Calculated properties

1. Zr4GaC3 (P63/mmc): DFT (r2SCAN) net transport spin polarization along the majority-spin direction 0.00 %, lowest intraband plasma frequency over all polarization directions 1.17 eV, largest principal value of the plasma frequency tensor 3.73 eV, resistivity–MFP product 29.1 10⁻¹⁶ Ω m², resistivity × electron MFP, best axis 20.5 10⁻¹⁶ Ω m², ρλ along the worst axis 177.9 10⁻¹⁶ Ω m²
2. FeB-type hafnium monosilicide: DFT (r2SCAN) net transport spin polarization along the majority-spin direction 0.00 %, lowest intraband plasma frequency over all polarization directions 2.85 eV, largest principal value of the plasma frequency tensor 3.06 eV, resistivity–MFP product 32.2 10⁻¹⁶ Ω m², resistivity × electron MFP, best axis 29.3 10⁻¹⁶ Ω m², ρλ along the worst axis 35.2 10⁻¹⁶ Ω m²
3. In$_{3}$Te$_{2}$ (R$\bar{3}$m): r²SCAN+rVV10 net transport spin polarization along the majority-spin direction 0.00 %, rms Fermi velocity 7.07 10⁵ m/s, lowest intraband plasma frequency over all polarization directions 3.36 eV, resistivity–MFP product 23.7 10⁻¹⁶ Ω m², resistivity × electron MFP, best axis 17.0 10⁻¹⁶ Ω m², ρλ along the worst axis 29.6 10⁻¹⁶ Ω m²
4. Y4GeTe3 (R-3m): DFT (r2SCAN) net transport spin polarization along the majority-spin direction 0.00 %, lowest intraband plasma frequency over all polarization directions 2.64 eV, largest principal value of the plasma frequency tensor 3.55 eV, resistivity–MFP product 27.8 10⁻¹⁶ Ω m², resistivity × electron MFP, best axis 24.1 10⁻¹⁶ Ω m², ρλ along the worst axis 40.3 10⁻¹⁶ Ω m²
5. NdMo$_{6}$Te$_{8}$ (R$\bar{3}$): r²SCAN+rVV10 net transport spin polarization along the majority-spin direction 0.00 %, rms Fermi velocity 1.52 10⁵ m/s, lowest intraband plasma frequency over all polarization directions 1.16 eV, resistivity–MFP product 51.9 10⁻¹⁶ Ω m², resistivity × electron MFP, best axis 38.3 10⁻¹⁶ Ω m², ρλ along the worst axis 63.1 10⁻¹⁶ Ω m²
6. monoclinic trinickel tetraselenide: DFT (r2SCAN) net transport spin polarization along the majority-spin direction 37 %, lowest intraband plasma frequency over all polarization directions 3.18 eV, largest principal value of the plasma frequency tensor 3.54 eV, resistivity–MFP product 20.8 10⁻¹⁶ Ω m², resistivity × electron MFP, best axis 18.8 10⁻¹⁶ Ω m², ρλ along the worst axis 22.4 10⁻¹⁶ Ω m²
7. WB4 (P63/mmc): DFT (r2SCAN) net transport spin polarization along the majority-spin direction 0.00 %, lowest intraband plasma frequency over all polarization directions 2.25 eV, largest principal value of the plasma frequency tensor 4.81 eV, resistivity–MFP product 30.0 10⁻¹⁶ Ω m², resistivity × electron MFP, best axis 14.6 10⁻¹⁶ Ω m², ρλ along the worst axis 63.1 10⁻¹⁶ Ω m²
8. V$_{2}$InC (P6$_{3}$/mmc): DFT (r2SCAN) net transport spin polarization along the majority-spin direction 0.00 %, lowest intraband plasma frequency over all polarization directions 2.96 eV, largest principal value of the plasma frequency tensor 3.92 eV, resistivity–MFP product 13.4 10⁻¹⁶ Ω m², resistivity × electron MFP, best axis 11.9 10⁻¹⁶ Ω m², ρλ along the worst axis 18.1 10⁻¹⁶ Ω m²
9. hafnium indium carbide MAX phase (P6$_{3}$/mmc): DFT (r2SCAN) net transport spin polarization along the majority-spin direction 0.00 %, lowest intraband plasma frequency over all polarization directions 2.07 eV, largest principal value of the plasma frequency tensor 4.94 eV, resistivity–MFP product 20.3 10⁻¹⁶ Ω m², resistivity × electron MFP, best axis 15.1 10⁻¹⁶ Ω m², ρλ along the worst axis 67.7 10⁻¹⁶ Ω m²
10. La4Te3S (R-3m): r²SCAN+rVV10 net transport spin polarization along the majority-spin direction 0.00 %, rms Fermi velocity 4.10 10⁵ m/s, lowest intraband plasma frequency over all polarization directions 2.41 eV, resistivity–MFP product 27.5 10⁻¹⁶ Ω m², resistivity × electron MFP, best axis 25.1 10⁻¹⁶ Ω m², ρλ along the worst axis 34.1 10⁻¹⁶ Ω m²
11. Zr$_{4}$AsTe$_{5}$ (C2/m): r²SCAN+rVV10 net transport spin polarization along the majority-spin direction 0.00 %, rms Fermi velocity 4.03 10⁵ m/s, lowest intraband plasma frequency over all polarization directions 1.21 eV, resistivity–MFP product 38.9 10⁻¹⁶ Ω m², resistivity × electron MFP, best axis 20.9 10⁻¹⁶ Ω m², ρλ along the worst axis 136.8 10⁻¹⁶ Ω m²
12. Nb$_{2}$NiAs (P2$_{1}$/m): DFT (r2SCAN) net transport spin polarization along the majority-spin direction 0.00 %, lowest intraband plasma frequency over all polarization directions 2.60 eV, largest principal value of the plasma frequency tensor 3.70 eV, resistivity–MFP product 16.6 10⁻¹⁶ Ω m², resistivity × electron MFP, best axis 12.2 10⁻¹⁶ Ω m², ρλ along the worst axis 24.3 10⁻¹⁶ Ω m²